{"formula": "tetragonal Ga₄V₂Sc", "sg": "I4/mmm, No. 139", "case": "pressure: 8 GPa", "xc": "TM", "mean density of states in a window of roughly ±0.2 eV centred on EF [states/eV per atom]": 0.477}
{"formula": "ZrTi2V", "sg": "P4/mmm", "xc": "PBEsol", "mean density of states in a window of roughly ±0.2 eV centred on EF [states/eV per atom]": 1.588, "average electron speed at the Fermi level [10⁵ m/s]": 2.665}
{"formula": "rhombohedral Pt₃Sc₂Mg₂", "sg": "R3̄m, No. 166", "case": "+3% biaxial strain parallel to (0001), zero out-of-plane strain", "xc": "PBEsol", "mean density of states in a window of roughly ±0.2 eV centred on EF [states/eV per atom]": 0.572, "strain-induced change in total energy [meV/atom]": 25.58, "half-trace of the in-plane stress tensor (compression negative) [GPa]": 6.990}
{"formula": "hexagonal Zn₂CuPdLa₄", "sg": "P6̄m2, No. 187", "xc": "BEEF-vdW", "mean density of states in a window of roughly ±0.2 eV centred on EF [states/eV per atom]": 1.250}
{"formula": "tetragonal PbGaPt₂Ca", "sg": "P4/nmm, No. 129", "case": "biaxial ε∥ = -1.6%, (001) plane", "xc": "LDA", "mean density of states in a window of roughly ±0.2 eV centred on EF [states/eV per atom]": 0.480}
{"formula": "orthorhombic Ni₅RhWTa", "sg": "Amm2, No. 38", "xc": "vdW-DF-cx", "mean density of states in a window of roughly ±0.2 eV centred on EF [states/eV per atom]": 0.691}
{"formula": "orthorhombic Al₅Pt₃", "sg": "Cmmm, No. 65", "xc": "HSE06", "mean density of states in a window of roughly ±0.2 eV centred on EF [states/eV per atom]": 0.209}
{"formula": "tetragonal RuHf₂Ge₂", "sg": "P4/mbm, No. 127", "xc": "r2SCAN", "mean density of states in a window of roughly ±0.2 eV centred on EF [states/eV per atom]": 0.289, "Voigt–Reuss–Hill shear modulus [GPa]": 80.77, "VRH-averaged elastic modulus E [GPa]": 210.1, "elastic stiffness c11 [GPa]": 254.2, "elastic stiffness c12 [GPa]": 186.2, "elastic stiffness c13 [GPa]": 114.0}
{"formula": "orthorhombic GaNiPdAu", "sg": "Pmmm, No. 47", "xc": "HSE12s", "mean density of states in a window of roughly ±0.2 eV centred on EF [states/eV per atom]": 0.193, "average electron speed at the Fermi level [10⁵ m/s]": 4.317}
{"formula": "monoclinic Al₃Pd₄La", "sg": "C2/m, No. 12", "case": "biaxial ε∥ = +1%, (0001) plane", "xc": "HSE06", "mean density of states in a window of roughly ±0.2 eV centred on EF [states/eV per atom]": 0.377}
{"formula": "V3NbAl2N2", "sg": "P3m1", "case": "-1.5% biaxial strain in the (11-20) plane", "xc": "PBEsol", "mean density of states in a window of roughly ±0.2 eV centred on EF [states/eV per atom]": 0.592, "strain-induced change in total energy [meV/atom]": 7.111, "half-trace of the in-plane stress tensor (compression negative) [GPa]": -6.362}
{"formula": "monoclinic Sn₂NbS₆", "sg": "C2/m, No. 12", "xc": "r²SCAN+D3(BJ)", "mean density of states in a window of roughly ±0.2 eV centred on EF [states/eV per atom]": 0.208, "Voigt–Reuss–Hill shear modulus [GPa]": 23.89, "VRH-averaged elastic modulus E [GPa]": 59.00, "VRH Poisson's ratio": 0.235}
{"formula": "Pb2C", "sg": "Fm-3m", "xc": "r2SCAN", "mean density of states in a window of roughly ±0.2 eV centred on EF [states/eV per atom]": 0.131}
{"formula": "Ba2ScMoO6", "sg": "Fm-3m", "xc": "MS-PBEl", "mean density of states in a window of roughly ±0.2 eV centred on EF [states/eV per atom]": 0.340}
{"formula": "rhombohedral TaLa₂SrO₆", "sg": "R3̄, No. 148", "case": "cell parameters taken from SrLa₂RuO₆", "xc": "PBEsol", "mean density of states in a window of roughly ±0.2 eV centred on EF [states/eV per atom]": 0.467}
{"formula": "orthorhombic Ga₂ScY₅O₂", "sg": "Amm2, No. 38", "case": "under +3% shear between [010] and [100]", "xc": "HSE06", "mean density of states in a window of roughly ±0.2 eV centred on EF [states/eV per atom]": 0.540}